## alpha-magnesium sulphate
SevenNet-0 (machine-learned potential) results
ΔHf: -1.97 eV/atom
measured: formation enthalpy = -1284.9 kJ/mol (298 K)